Si(111), with one CH3 on each top Si atom, etch step (*Si)3Si(CH3) + H2O(g) → (*Si)3Si(OH) + CH4(g) (H2O replacing CH3), 1.15 nm² cell
functional: transition-state theory on r2SCAN+rVV10
remark: this method missed its lab check on barriers
log10 of the reaction rate per free site (s⁻¹) from the gas at 1 Torr and 25 °C: -40.9
log10 of the reaction rate per free site (s⁻¹) from the gas at 1 Torr and 250 °C: -22.5
log10 of the reaction rate per free site (s⁻¹) from the gas at 1 Torr and 600 °C: -12.5
log10 k_ads→TS (s⁻¹) at 25 °C, adsorbed state as reactant: -34.3

gas-phase reaction TaHCl4 → TaCl3 + HCl
functional: transition-state theory on r2SCAN-D4//PBE0-D3(BJ)
remark: not checked against measurements; the saddle lies below the separated products; a ground state's spin is unsure; the program warned about an electronic state
lg(k∞/s⁻¹) at T = 200 °C: -13.0
lg(k∞/s⁻¹) at T = 300 °C: -8.3
lg(k∞/s⁻¹) at T = 400 °C: -5.0

gaseous SnHCl, name: chlorohydridotin
functional: CCSD(T)//ωB97X-D3(BJ)
remark: not checked against measurements
vertical ionisation energy (VIE): 9.37 eV
adiabatic ionization energy (rearranged cation): 8.56 eV
EA (vertical): 1.27 eV
adiabatic electron affinity Eea: 1.41 eV
VDE (anion): 1.49 eV

ligand substitution in water (C7H3NO4²⁻ + [Ga(H2O)6]³⁺ ⇌ [Ga(C7H3NO4)(H2O)3]⁺ + 3 H2O), ligand, in any protonation state: dipicolinate
functional: PBE0-D3(BJ)/SMD//B3LYP-D4 with no outer waters
remark: the same calculation in ωB97M-V/SMD missed its lab check; the method's mean absolute error on like measurements is 8.8 log units
binding constant expressed as log10 K at 25 °C: 31.0

amorphous Ga-Zn-O with Ga:Zn = 2:1, O atom (neighbours Ga at 1.87 Å (which has 4 O), Zn at 2.00 Å (5 O), Zn at 2.00 Å (3 O), Ga at 2.33 Å (5 O); H at 2.22 Å; 2.22 Å from the defect) at an O vacancy holding one H (charge -1; as H on metal; the missing O was bonded to 2 Ga and 1 Zn; nearest metals Ga at 1.3 Å, Ga at 2.0 Å, Zn at 2.1 Å, Ga at 3.1 Å and Ga at 3.3 Å)
functional: r2SCAN ΔSCF
remark: not checked against measurements; a learned potential made the glass; metals trap two of the electrons, and in HSE06 such forms are almost never as stable as charge +1; without the cell's charged background, about 0.2 eV higher per unit of positive charge
O 1s chemical shift in binding energy, referenced to the average of all O sites in the defect-free film: -0.43 eV

an isolated pair of neutral Na and As atoms, lowest electronic state found, the interaction energy over the bare nuclei's repulsion
functional: scalar-relativistic r2SCAN
remark: not checked against measurements
screening function χ at an internuclear separation of 1.8 Å: 0.00102
screening function χ at an internuclear separation of 2 Å: 0.000356
screening function χ at an internuclear separation of 2.2 Å: -0.000158
screening function χ at an internuclear separation of 2.4 Å: -0.000475

InGaZnO4 (space group P2/m), Al on Ga's site next to interstitial O, Ga and Zn ordered in rows, charge +1, spin 1/2, about Cs symmetry, nucleus: O with 1 O at 1.31 Å, 1 Al at 1.95 Å and 1 In at 2.36 Å, part of the defect and with the most spin
functional: r2SCAN on HSE06 geometries
spin density integrated over the atom's Voronoi cell: 0.436 electrons

the reaction C6H6* → cyclo[CCHCHCHCHCH]* + H* on N/Ti-terminated TiN(100)
functional: harmonic transition-state theory on optB88-vdW//rev-vdW-DF2
remark: the same calculation in rev-vdW-DF2 missed its lab check on barriers
log10 k_fwd (s⁻¹) at 200 °C: -3.6
log10 k_fwd (s⁻¹) at 300 °C: -0.8
log10 k_fwd (s⁻¹) at 400 °C: 1.2
log10 of the reverse rate constant in s⁻¹ at 300 °C, per site at unit coverages: 7.3
log10 of the reactive sticking coefficient at 300 °C: -9.7

added hydrogen atom in amorphous Ta4N5, in one cell, at the highest saddle of the easiest endless path, with nearby atoms N 1.35, Ta 1.91, Ta 2.03 Å away, without zero-point energy
functional: RPBE on rescaled r2SCAN geometries
remark: not checked against measurements; for H in metallic glasses such barriers are mostly above the measured ones; a learned potential made the glass
permeability activation energy EΦ per atom referenced to H2(g): 1.41 eV
Ea for diffusion: 1.69 eV

gallium arsenide GaAs, Ti–vacancy pair moving on the Ga sublattice, path: the lowest for long-range travel, charge -2
functional: DFT (PBEsol)
migration energy: 1.56 eV

gaseous CFI3, name: fluorotriiodomethane
functional: CCSD(T)//ωB97X-D3(BJ)
vertical ionisation energy (VIE): 9.23 eV

gaseous RuMeF2⁺, quintet, cation of: difluoro(methyl)ruthenium
functional: r2SCAN-D4//ωB97X-D3(BJ)
remark: the singlet is spin-contaminated, so the true gap may differ much; a ground state's spin is unsure
singlet–quintet electronic energy gap, E(singlet) − E(quintet): 0.53 eV